Computed values

We ran DD-RSH-CAM on tantalum in an interstitial position (Taᵢ) in B20 ruthenium monosilicide (remark: the guest may have taken a host atom's site; this charge state isn't settled) and found that its distance from the Ta atom to its nearest neighbour, Ru (charge +3) is 2.48 Å, its distance from the Ta atom to its nearest neighbour, Ru (charge +1) is 2.47 Å and its distance from the Ta atom to its nearest neighbour, Si (charge -1) is 2.50 Å.